{"formula": "La₂Au₇Al₃", "sg": "P2/m", "case": "Si_{Al} (next to 2 Al and 6 Au), 1 of 6 replaced", "xc": "HSE06", "ΔE_sub [eV]": 0.72}
{"formula": "zinc-blende magnesium selenide", "case": "Ti_{Mg}, 1 of 27 replaced", "xc": "optB88-vdW", "remark": "doubtful: it includes the strain energy of another functional's geometry", "ΔE_sub [eV]": 1.88}
{"formula": "BiO₂ (dibismuth tetroxide)", "sg": "Pnna", "case": "Ge_{Bi} (site 1 of 2), 1 of 16 replaced", "xc": "r²SCAN+D3(BJ)-ATM", "ΔE_sub [eV]": 0.89}
{"formula": "Si2GeSn", "sg": "Ama2", "case": "C substituting for Ge, 1 in 8", "xc": "r²SCAN", "ΔE_sub [eV]": 2.02}
{"formula": "matlockite-type gadolinium oxide chloride", "case": "Se_{Cl}, 1 of 8 replaced", "xc": "PBEsol", "ΔE_sub [eV]": 3.17}
{"formula": "TiNb₂WC₂", "sg": "Pm", "case": "Si_{C} (next to 5 Nb and 1 Ti), 1 of 8 replaced", "xc": "HSE06", "remark": "doubtful: it includes the strain energy of another functional's geometry", "ΔE_sub [eV]": 3.62}
{"formula": "Ag₂Te₂O₇", "sg": "Imma", "case": "substitutional vanadium on the Te site (site 2 of 2), 1 of 8 replaced", "xc": "r²SCAN", "ΔE_sub [eV]": -5.00}
{"formula": "Zr₃Sb₄", "sg": "I4/mmm", "case": "Sc_{Zr} (14-fold site), 1 of 15 replaced", "xc": "mBEEF", "remark": "doubtful: it includes the strain energy of another functional's geometry", "ΔE_sub [eV]": -0.03}
{"formula": "ordered Mg₀.₇₅Hg₀.₂₅Se", "sg": "Pmn2₁", "case": "Au_{Hg}, 1 of 4 replaced", "xc": "r²SCAN+D3(BJ)-ATM", "ΔE_sub [eV]": 1.74}
{"formula": "Sn7Ge6Si3", "sg": "Pm", "case": "In substituting for Sn (site 1 of 7), 1 in 14", "xc": "HSE06", "ΔE_sub [eV]": 0.25}
{"formula": "Au₁₃In₃", "sg": "P6̄m2", "case": "Cd_{In} (site 1 of 2), 1 of 6 replaced", "xc": "MS-PBEl", "remark": "doubtful: it includes the strain energy of another functional's geometry", "ΔE_sub [eV]": 0.02}
{"formula": "Ga3AlN2As2", "sg": "P3m1", "case": "Se substituting for As (next to 1 Al and 3 Ga), 1 in 8", "xc": "LDA", "remark": "doubtful: it includes the strain energy of another functional's geometry", "ΔE_sub [eV]": -0.39}
{"formula": "AlB2-type molybdenum diboride", "case": "Sb_{Mo}, 1 of 18 replaced", "xc": "HSE06", "ΔE_sub [eV]": 6.19}
{"formula": "D022 VAl3", "sg": "I4/mmm", "case": "Sc substituting for Al (site 1 of 2), 1 in 27", "xc": "LDA", "remark": "doubtful: it includes the strain energy of another functional's geometry", "ΔE_sub [eV]": 0.41}
{"formula": "YSc₄In₃N₈", "sg": "Pm", "case": "C_{N} (site 5 of 8), 1 of 16 replaced", "xc": "PBEsol", "ΔE_sub [eV]": 3.53}
{"formula": "Li₂CoGeS₄", "sg": "Pc", "case": "Te_{S} (site 1 of 4), 1 of 16 replaced", "xc": "SevenNet-l3i5 (machine-learned potential)", "ΔE_sub [eV]": 0.89}